DFT results

## AgAu3Bi4O8 (Imm2)
GGA-PBEsol results
mh* (harmonic average over directions): 1.642 m_0

## ZnNaAsO4 (No. 82)
HSE results
remark: doubtful
mh* (harmonic average over directions): 3.367 m_0

## Ba4AsTe2Br (I4/mmm)
r²SCAN results
mh* (harmonic average over directions): 0.552 m_0
polycrystalline shear modulus in the Voigt-Reuss-Hill approximation: 16.87 GPa
modulus of elasticity (Hill average): 42.41 GPa
C11: 72.89 GPa
C12: 10.08 GPa

## CrRbS2O8 (No. 147), sheared by +2.4% between the [0001] and [1-100] axes
r²SCAN results
remark: doubtful
mh* (harmonic average over directions): 6.934 m_0